compound, space group, system, method, remark, electron work function [eV], observed
YTi2Co2, I4/mmm, "(100) surface, 8.2 Å film", DFT-LDA, -, 3.3, -
RuPtP, F-43m, "(110) surface, 7.8 Å film", DFT-LDA, -, 5.2, -
Ti2NbAl9, Immm, "(001) surface, 11.5 Å film", r2SCAN meta-GGA, -, 4.5, -
NbCuSn (010) surface, "Pnma, no. 62", 5.8 Å film, HSEsol+SOC, -, 4.7, -
CaAuZn2, -, "(010) surface slab, about 10 Å thick (on the ordered crystal's own axes), with Mg for the outermost Ca", HSE06 hybrid DFT, -, 3.7, -
HfZr2N, Cmc21, "(100) surface, 6.4 Å film", r2SCAN meta-GGA, -, 3.1, -
NiCuSb2, P-3m1, "(11-20) surface, 8.1 Å film", r2SCAN meta-GGA, -, 4.6, -
LaNi2Al5 (010) surface, "Immm, no. 71", 7.0 Å film, HSE12s+SOC, -, 3.9, -
In3AlN4 (11-20) surface, "R-3m, no. 166", 8.0 Å film, r²SCAN+rVV10, -, 4.6, -
Fe3Co2 (001) surface, "I4/mmm, no. 139", 21.1 Å film, DFT (PBEsol), -, 4.1, -
BeSnSb2, I-42d, "(110) surface, 10.7 Å film", DFT (PBEsol), doubtful, 4.5, -
Ta2RuPt, I4/mmm, "(100) surface, 8.1 Å film", r²SCAN+D3(BJ)-ATM+SOC, -, 4.6, -
C40 TiSi2 (0001) surface, "P6222, no. 180", 8.7 Å film, DFT (PBEsol), -, 3.9, TiSi2 (Fddd): work function 3.95 eV
Co3Si (110) surface, "Cmcm, no. 63", 14.2 Å film, r2SCAN meta-GGA, -, 4.4, -
Ti2ZnN, P63/mmc, "(10-10) surface, 7.8 Å film", r2SCAN meta-GGA, -, 4.0, -
Ti6SnSb2, P-62m, "(10-10) surface, 6.2 Å film", r²SCAN+SOC, -, 4.1, -